DFT results

When a (110)-oriented surface of Li8Mg (space group I4/mmm) is calculated with r2SCAN meta-GGA, the γ_surf is 0.5 J m⁻².

When the (001) surface of Ru8Al3Ge4Si3 (space group P4/nmm) is calculated with r2SCAN meta-GGA, the γ_surf is 1.4 J m⁻².

When MgPt2Al (space group Fm-3m) is calculated with r2SCAN meta-GGA, the net magnetic moment μ is 0.0 Bohr magnetons per atom.

We ran r2SCAN+rVV10 on CdPdSn2O7 (space group Cmcm) and found that its volume is 11 A^3/atom.

When NaMoO3F (space group P2_1/m) is calculated with QSGW, the minimum vertical gap Eg,dir in qsGW is 7.06 eV.

We ran HSE06 hybrid DFT on Zn4SeS3 (space group P3m1) and found that its calculated E_gap is 2.8 eV.

We ran r2SCAN+rVV10 on Sc3SbS6 (space group P-3) and found that its calculated direct band gap is 1.94 eV.

We ran r2SCAN meta-GGA on the (0001) surface of Zr5Pb3O (space group P63/mcm) and found that its work function is 3.3 eV.

When ScHfP2 (space group P4/nmm) is calculated with r2SCAN+rVV10, the net magnetic moment μ is 0.0 Bohr magnetons per atom.

When PbGd15O24 (space group P1) is calculated with r2SCAN meta-GGA (remark: the magnetic order is undecided), the maximum local moment m_max is 6.86 μB.

When CsAg2VSe3S (space group C2) is calculated with r2SCAN+rVV10, harmonic, the softest optical mode frequency at the Γ point (r2SCAN, negative for an unstable mode) is 24 cm⁻¹, the highest Γ-point phonon frequency without LO-TO splitting (r2SCAN) is 405 cm⁻¹, the softest cell-doubling zone-boundary phonon in r2SCAN (imaginary frequencies given as negative) is 12 cm⁻¹, the most negative vibrational frequency with the r2SCAN meta-GGA (0 if all frequencies are real) is 0 cm⁻¹, the maximum phonon wavenumber at the r2SCAN level is 412 cm⁻¹ and the mode-averaged phonon frequency ω_avg from the r2SCAN meta-GGA is 149 cm⁻¹.

When CuNiVO4 (space group Cmcm) is calculated with r2SCAN+U, the net magnetic moment μ is 0.0 Bohr magnetons per atom.

We ran r2SCAN meta-GGA on KWO3F (space group P2_1/m) and found that its volume is 16 A^3/atom.

We ran r2SCAN+rVV10 on a (010)-oriented surface of SiTeSe (space group Cc) and found that its ionization potential is 5.9 eV.

When Ti8P9 (space group P-3m1) is calculated with r2SCAN meta-GGA, the net magnetic moment μ is 0.0 Bohr magnetons per atom.

We ran HSE06 hybrid DFT on Ge3O5(OH)2 (space group C2) and found that its calculated E_gap is 4.3 eV.

We ran r2SCAN meta-GGA on Li2CaLa2Ta2SiO12 (space group I41/acd) and found that its electron self-trapping energy is 0.80 eV, its self-trapped electron level depth is 1.96 eV and its energy level below the CBM of an electron self-trapped on Ta is 1.96 eV.

When In2AlSb3 (space group Cmc2_1) is calculated with r2SCAN+rVV10, the modulus of elasticity in shear is 25 GPa and the modulus of elasticity is 64 GPa.

When LiMg2Al9Sb8Te4 (space group I222) is calculated with r2SCAN+rVV10, the formation energy from the elements is -0.4 eV per atom.

When Ca2NiV2O9 (space group P-1) is calculated with r2SCAN+U, the modulus of elasticity in shear is 36 GPa and the modulus of elasticity is 94 GPa.

We ran r2SCANh on K24Ir8O33 (space group Fmm2) (species: O2, start: crystal) and found that its weight fraction released as O2 in the first step is 0.5 %.

When a (0001)-oriented surface of Ni2Zn3Sn2 (space group P6_3/mmc) (spin polarisation off) is calculated with r2SCAN meta-GGA, the work function is 4.5 eV.

When Co4Si2BP (space group P1) is calculated with r2SCAN meta-GGA, the ρ is 7.02 g/cm3, the cohesion energy is 4.99 eV per atom and the density of states at the Fermi energy is 0.146 per eV per atom.

When NaBiSe2 (space group Fd-3m) is calculated with r2SCAN+rVV10, the hydrogenic acceptor ionization energy EA is 15.1 meV, the acceptor Bohr radius is 10.3 angstrom and the ε_static (point-charge screening) is 44.9.

We ran derived from a search for surface states (r2SCAN+rVV10) on Mg2ZnBeTe4 (space group I-4) and found that its surface-to-bulk band gap ratio (semilocal DFT) is 96 %.

We ran r2SCAN meta-GGA on HfZrTi6N8 (space group Fm-3m) and found that its volume is 10 A^3/atom.

When the (10-1) surface of Dy15AsO24 (space group P1) is calculated with r2SCAN meta-GGA, the γ_surf is 1.1 J m⁻².

When Zn4ScTe6 (space group C2/m) is calculated with r2SCAN+rVV10, the formation energy from the elements is -0.7 eV per atom.

When a (100)-oriented surface of Be11PtSe12 (space group Fdd2) is calculated with r2SCAN meta-GGA, the γ_surf is 0.1 J m⁻².

We ran r2SCAN+rVV10 on In2Ga3AlAs6 (space group P1) and found that its volume is 24 A^3/atom.

We ran r2SCAN meta-GGA on HgMnTeO6 (space group P312) and found that its maximum local moment m_max is 2.48 μB, its net magnetization is 0.00 T and its energy change from FM to the most stable non-FM ordering is -3 meV per magnetic atom.

When Ge3SbN3S3 (space group P6_3) is calculated with HSE06 hybrid DFT, the calculated direct band gap is 3.68 eV and the calculated Eg^SOC is 3.26 eV.